Simulation summary

Crystal & Symmetry & Case & Functional & Remark & S at carrier concentration 1e+18 cm⁻³ and T = 300 K [μV/K] & S at carrier concentration 1e+19 cm⁻³ and T = 300 K [μV/K] & S at carrier concentration 1e+20 cm⁻³ and T = 300 K [μV/K] & S at carrier concentration 1e+21 cm⁻³ and T = 300 K [μV/K] \\
\hline
PbGaO(BO3) & Pnma & holes & r2SCAN with spin–orbit coupling & - & 631 & 433 & 237 & 67 \\
ZrSi2O6 & C2/c & electrons & r2SCAN with spin–orbit coupling & The electrons are so heavy that they may hop rather than move in bands, which the calculation assumes & -778 & -580 & -381 & -181 \\
TiNiGe & Pnma & electrons & r2SCAN with spin–orbit coupling & The undoped crystal's own electrons and holes change the coefficient by 10 μV/K or more up to 10²⁰ per cm³ at 300 K, up to 10²¹ at 600 K and up to 10²¹ at 900 K, and the second set's often at heavier doping and lower temperature too. Those values hang on the overlap, and on giving electrons and holes the same relaxation time. HSE06 gives these bands no gap & -27 & -28 & -31 & -47 \\
columbite-type MgV2O6 & Pbcn & holes & HSE06 with spin–orbit coupling & - & 640 & 442 & 247 & 96 \\
layered perovskite Ti3La2Na2O10 & - & holes & r2SCAN with spin–orbit coupling & - & 772 & 573 & 377 & 189 \\
beta-zirconium monosilicide & - & holes & r2SCAN with spin–orbit coupling & The undoped crystal's own electrons and holes change the coefficient by 10 μV/K or more up to 10²¹ per cm³ at 300 K, up to 10²¹ at 600 K and up to 10²¹ at 900 K, and the second set's often at heavier doping and lower temperature too. Those values, of which some even have their sign reversed, hang on the overlap, and on giving electrons and holes the same relaxation time. HSE06 gives these bands no gap & -12 & -12 & -12 & -13 \\
strontium lithium aluminum nitride (LiSrAl3N4) & P-1, No. 2 & electrons & HSE06 with spin–orbit coupling & - & -416 & -223 & -71 & -47 \\
yttrium sesquiselenide (Y2Se3) & Fddd, No. 70 & holes & r2SCAN with spin–orbit coupling & - & 496 & 301 & 128 & 28 \\
Al2HfO5 & Cmcm & electrons & r2SCAN with spin–orbit coupling & - & -632 & -435 & -242 & -72 \\
potassium hexafluoropalladate(IV) (K2PdF6) & P-3m1, No. 164 & holes & r2SCAN with spin–orbit coupling & The holes are so heavy that they may hop rather than move in bands, which the calculation assumes & 803 & 604 & 406 & 208 \\
ScCuBa2O4 & P4/mmm, No. 123 & holes & HSE06 with spin–orbit coupling & - & 611 & 418 & 259 & 172 \\
soddyite (U2SiO8·2H2O) & - & holes & HSE06 with spin–orbit coupling & - & 562 & 365 & 188 & 74 \\
InCuTeS & R3m, No. 160 & electrons & r2SCAN with spin–orbit coupling & The undoped crystal's own electrons and holes change the coefficient by 10 μV/K or more up to 10²⁰ per cm³ at 300 K, up to 10²¹ at 600 K and up to 10²¹ at 900 K, and the second set's often at heavier doping and lower temperature too. Those values hang on the overlap, and on giving electrons and holes the same relaxation time. r2SCAN can close a real gap. HSE06 gives these bands no gap & -13 & -13 & -14 & -35 \\
IrAuSe2 & R-3m, No. 166 & holes & HSE06 with spin–orbit coupling & - & 614 & 416 & 218 & 50 \\
ZnCdMg6O8 & P4/mmm, No. 123 & holes & r2SCAN with spin–orbit coupling & - & 515 & 317 & 123 & 14 \\
BaAgNbS4 & P21/m & electrons & r2SCAN with spin–orbit coupling & - & -694 & -496 & -303 & -138 \\